DFT results

DFT (r2SCAN) gives PbZn2F6 (P-31m) a Vzz at the Pb nucleus of -4.77 ×10²¹ V/m², a η of the EFG at Pb of 0.00, a Vzz at the Zn nucleus of 0.79 ×10²¹ V/m², a η of the EFG at Zn of 0.00, a Zn quadrupolar coupling magnitude of 2.32 MHz and a highest zero-field quadrupole resonance frequency of the Zn nuclei of 0.695 MHz.
DFT (r2SCAN) predicts that Bi3O4F (P2/c) has a 6s-projected electron count per Bi site in the occupied bands of 1.7, a band center ε_6s − E_VBM of occupied Bi states of -8.26 eV, a 6p-projected electron count per Bi site in the occupied bands of 1.4, a band center ε_6p − E_VBM of occupied Bi states of -3.53 eV, a 2p-projected electron count per O site in the occupied bands of 5.0 and a band center ε_2p − E_VBM of occupied O states of -2.53 eV.
r2SCAN+rVV10 gives Ag2AuSnTe4 (#121) a reflection dip wavelength λ_dip of 570 nm and a reflectivity at the dip wavelength of 20 %.
r2SCAN+rVV10 gives RbInAl2Br8 (#148) an In quadrupolar coupling magnitude of 2.45 MHz, a highest zero-field quadrupole resonance frequency of the In nuclei of 0.409 MHz, a Vzz at the Al nucleus of -0.30 ×10²¹ V/m², a η of the EFG at Al of 0.00, an Al quadrupolar coupling magnitude of 1.06 MHz and a highest zero-field quadrupole resonance frequency of the Al nuclei of 0.318 MHz.
DFT (r2SCAN) gives Ba2CuAu3 (#69) a calculated fundamental gap including spin–orbit effects of 0.00 eV.
DFT (r2SCAN) predicts that BaNi2In2 (#129) has a first-neighbor distance r(Ni–In) of 2.61 angstrom and a first-neighbor distance r(Ba–Ni) of 3.37 angstrom.
r2SCAN+U shifted to the HSE06 gap predicts that RbBaCrF6 (#74) has a na(589 nm) of 1.46, a refractive index along the b axis at 589 nm of 1.49 and a nc(589 nm) of 1.48.
DFT (r2SCAN) predicts that CaGa2Si2 (#164) has an interband imaginary permittivity ε″ at 0.5 eV of 6.8, an interband imaginary permittivity ε″ at 0.75 eV of 1.8, an interband imaginary permittivity ε″ at 1 eV of 2.0, an interband imaginary permittivity ε″ at 1.25 eV of 4.0, an interband imaginary permittivity ε″ at 1.5 eV of 16 and an interband imaginary permittivity ε″ at 2 eV of 19.